First-principles data

1. one Cl atom on free-standing monolayer 1H-WS2 with two S vacancies, one in each face and as close as they can be: HSE06-D3(BJ) on r2SCAN+rVV10 geometries (remark: barely checked against measurements) binding energy at the most stable site (relative to the free atom, positive if bound) 3.59 eV, deepest-site energy with respect to half a Cl2 molecule -2.27 eV, energy relative to an adatom on the pristine sheet, at its deepest site -2.82 eV
2. zincblende boron arsenide, sodium-for-boron substitution (Na_B), q = -2, Na relaxed off-site to a vacancy–interstitial-like geometry, no electron–phonon scattering, defect density 1e20 cm⁻³, T = 300 K, relaxation time approximation: r2SCAN + T-matrix and Boltzmann transport (remark: this method missed its lab check on dopants that give free carriers) frequency below which phonons contribute 50% of κL 1.5 THz, phonon MFP Λ at κ_cum/κL = 50% 1400 nm
3. slab model of the antipolar orthorhombic Pbca HfO2 (010) surface (free-standing, 6 cation layers), indexed with a = 10.0 Å, b = 5.2 Å, c = 5.0 Å, 2 × (O → NH) per 50 Å² on each surface: LDA on r2SCAN+rVV10 geometries (remark: not checked against measurements; sensitive to the arrangement of H) abs. face-to-face vacuum-level offset 0.00 eV
4. 4H-SiC(0001) with one H adatom on each top-layer Si, reaction Si-H* + AlMe3 → Si-AlMe2* + CH4 (ligand exchange on a hydrogen-ended surface), lateral cell size 0.98 nm²: HSE06-D3(BJ)//r2SCAN+rVV10 (remark: on the hexagonally stacked one of this polytype's two terraces) vacuum-referenced LUMO level of the slab after the step and desorption of any gaseous product -2.89 eV
5. pristine Cu(100), C atom (in C6H18N3Sn; bonded to 3 H and N; one of 6 alike) of reacted Sn(NMe2)4 (split into C6H18N3Sn (on Cu) and C2H6N (on Cu)), coverage = 0.99/nm2: r2SCAN+rVV10 (remark: other products may be lower) minimum bond distance r_min(C–H) 1.09 Å, longest C–H bond 1.11 Å, bond distance R(C–N) 1.45 Å, height along the surface normal, measured from the adsorbate-free slab's topmost heavy atom 3.8 Å
6. isolated Os adatom on the clean, Ti-terminated TiN(111) surface: transition-state theory on RPBE with rev-vdW-DF2's prefactor (remark: the same calculation in r2SCAN+rVV10 missed its lab check on barriers; the program warned about an electronic state; the slab's magnetism may be an artefact) single-path hopping rate in the most favourable direction at 25 °C 8.2e+06 s⁻¹, single-path hopping rate in the most favourable direction at 100 °C 9.6e+07 s⁻¹, single-path hopping rate in the most favourable direction at 250 °C 1.6e+09 s⁻¹, single-path hopping rate in the most favourable direction at 400 °C 7.5e+09 s⁻¹
7. H_i in a-In-W-O (In:W = 5:1), defect charge -1, H bridging two In at 1.78 and 2.23 Å, H to nearest O 2.49 Å: r2SCAN (remark: a learned potential made the glass; this method's wavenumbers just missed their lab check) ω_max of H (harmonic) 1667 cm-1, Bader atomic charge of H -0.46 e
8. Ru(0001), with a quarter layer of O in hcp hollows (2×2), W atom (in F5W; bonded to 5 F, and to O of the surface) of the adsorbed product of the step WF6 → WF5* + F*, coverage 0.99 per nm²: RPBE ΔSCF on r2SCAN+rVV10 geometries (remark: its lab check passed, but had no case like this; its calibration, in a metal, may not carry over; the product may have lower forms; less sure for a transition metal in a compound) W 4f7/2 BE (vs. EF, one-point calibration to experiment) 34.32 eV